Calculated properties

- BaTb2S4 in Pnma, at 600 K: r2SCAN+rVV10 lattice thermal conductivity (a) 1.3 W/(m K), lattice thermal conductivity (b) 2.6 W/(m K), lattice thermal conductivity (c) 1.4 W/(m K)
- orthorhombic silicon monoselenide in Cmc21, No. 36, temp. 600 K: r2SCAN+rVV10 lattice thermal conductivity 4.7 W/(m K), isotopically pure lattice thermal conductivity 4.8 W/(m K), lattice thermal conductivity in 100 nm grains 3.7 W/(m K), lattice thermal diffusivity 2.9 mm²/s, isochoric heat capacity 1.63 MJ/(m³ K), heat capacity weighted anharmonic linewidth percent of frequency 3.2
- hexagonal cadmium selenide, temp. 300 K: r2SCAN+rVV10 lattice thermal conductivity 5.3 W/(m K), isotopically pure lattice thermal conductivity 5.4 W/(m K), lattice thermal conductivity in 100 nm grains 3.0 W/(m K), lattice thermal diffusivity 3.7 mm²/s, isochoric heat capacity 1.41 MJ/(m³ K), heat capacity weighted anharmonic linewidth percent of frequency 2.7 [experimental value: thermal conductivity = 0.063 W/(cm K) (300 K)]
- rhombohedral La6O12U in R-3, No. 148, temp. 600 K: r²SCAN lattice thermal conductivity 2.4 W/(m K), isotopically pure lattice thermal conductivity 2.4 W/(m K), lattice thermal conductivity in 100 nm grains 2.0 W/(m K), lattice thermal diffusivity 1.0 mm²/s, isochoric heat capacity 2.37 MJ/(m³ K), heat capacity weighted anharmonic linewidth percent of frequency 5.2